Computed values

We ran HISS on BiSnAu3In4 (P3m1) and found that its density of states within about 0.4 eV of the Fermi level is 0.293 states/eV per atom.
We ran DFT-r2SCAN on a neutral Hf vacancy in Hf2ZrTiSi8 (C222) (24-atom cell) and found that its density of states within about 0.4 eV of the Fermi level is 0.406 states/eV per atom.
When a neutral Ag antisite on the Al site (AgAl) (site 2 of 3) in Al4Ag3AuSr2 (P-4m2) (supercell size: 30 atoms) is calculated with DFT-r2SCAN, the density of states within about 0.4 eV of the Fermi level is 0.462 states/eV per atom.
When a Cl substitutional on C (ClC) in Nb8CN4 (P4/mmm) (1 out of 4) is calculated with r²SCAN+SOC, the density of states within about 0.4 eV of the Fermi level is 0.567 states/eV per atom.
We ran BEEF-vdW on a neutral Cu-site vacancy (VCu) in Cu3AsS4 (P-43m) (supercell size: 32 atoms) and found that its density of states within about 0.4 eV of the Fermi level is 0.461 states/eV per atom.
We ran vdW-DF2 on CuNi (Pnma) and found that its density of states within about 0.4 eV of the Fermi level is 1.271 states/eV per atom, its spin polarisation near the Fermi level is -2.38 % and its largest spin moment on one atom is 0.032 μB.
When a neutral Si vacancy in La2InSi2 (P4/mbm) (30-atom cell) is calculated with DFT-HSE06, the density of states within about 0.4 eV of the Fermi level is 0.373 states/eV per atom.
We ran rVV10 on a Ta substitutional on Pt (TaPt) in PtSnNbS6 (P3m1) (1 out of 4) and found that its density of states within about 0.4 eV of the Fermi level is 0.386 states/eV per atom.